At the MACE-MPA-0 (machine-learned potential) level, a neutral O interstitial in LiAlO2 (P41212) (32-atom cell, from the pure elements) shows a defect formation enthalpy ΔHf of 1.38 eV. According to PW91, B2 RhMn(110) surface (4.2 Å film) has a vacuum work function of 4.41 eV. At the DFT (PBEsol) level, ordered Sr2.5Ca0.5NbO4 (I4/mmm, tetragonal) shows a volume per atom of 14.4 Å3/atom. According to DFT (PBE), ordered Zr0.25Ti0.75O2 (C222, orthorhombic) has a calculated largest energy gap near the Fermi level of 2.259 eV and a calculated energy of the lowest unoccupied state relative to the highest occupied state of 2.259 eV. At the RPBE level, a neutral nitrogen interstitial in Pd (palladium) (27-atom cell, from the pure elements) (remark: doubtful: it includes the strain energy of another functional's geometry) shows a defect formation enthalpy ΔHf of 2.22 eV. At the DFT (PBE) level, a (11-20) thin film of Al3NiPt (about 8 Å thick) shows an electronic DOS in a window of about ±0.2 eV centered on the Fermi energy of 0.348 states/eV per atom. At the DFT (PBEsol) level, Al2Ba3Si2(100) surface (Immm, orthorhombic) (8.5 Å film) shows a vacuum work function of 2.73 eV. According to PET-OMat-S (machine-learned potential), a molybdenum atom occupying a chromium lattice site (next to 4 Cr and 4 Si) in Cr3Si (trichromium silicide) (Fm-3m, cubic) (1 in 24) has a substitution energy of 0.57 eV.